Calculations on aqueous [Au(C2H4NO2)(OH)(H2O)]⁺ (square planar, singlet, ligand bound by 1 amine N and 1 carboxyl O; ligand, in any protonation state: glycinate) with ωB97M-V/SMD//B3LYP-D4 with no outer waters yield a Wiberg bond order from Au to the ligand's amine N of 0.51, a Wiberg bond order from Au to the ligand's carboxyl O of 0.36, a Wiberg bond order from Au to hydroxide of 0.53 and a Wiberg bond order from Au to water of 0.29. With ωB97M-V/SMD//B3LYP-D4 with no outer waters, we obtain for [Au(C₂H₈N₂)₂]3+ in water (square planar, singlet, ligand bound by 4 amine N; ligand, in any protonation state: ethylenediamine) a Wiberg bond order from Au to the ligand's amine N of 0.42.